DFT results

compound & symmetry & case & theory & remark & formation energy (E_F = E_g/2) [eV] \\
\hline
Ga4GeSb2Te & I-42m, No. 121 & tellurium monovacancy, in the growth that favours it most & r2SCAN+rVV10 with HSE06 band edges & further charges may be stable & 2.47 \\
LaSbS2Br2 & P21/c, No. 14 & antisite bromine on the sulfur sublattice, site 4e at 0.16 0.07 0.81, in the growth that favours it most & r2SCAN+rVV10 with HSE06 band edges & - & 0.69 \\
Cs3LiTi7O16 & P1, No. 1 & oxygen self-interstitial, in the growth that favours it most & r2SCAN with HSE06 band edges & - & 1.84 \\
ordered Mg0.5Cd0.5Se & R3m, No. 160 & cobalt substitutional on magnesium, in the growth that favours it most & r2SCAN+rVV10 with HSE06 band edges & - & 0.26 \\
cotunnite-type calcium hydride & - & calcium self-interstitial, in the growth that favours it most & r2SCAN with HSE06 band edges & - & 2.77 \\
Ga2AlSb3 & I-4m2, No. 119 & oxygen substitutional on antimony, site 4f at 0 0.5 0.58, in the growth that favours it most & r2SCAN+rVV10 with HSE06 band edges & - & 3.34 \\
Y3IrO6 & R-3, No. 148 & iridium monovacancy, site 3a at 0 0 0, in the growth that favours it most & r2SCAN with HSE06 band edges & further charges may be stable & -2.33 \\
SrMgGe & Pnma, No. 62 & magnesium self-interstitial, in the growth that favours it most & r2SCAN with HSE06 band edges & further charges may be stable & 2.61 \\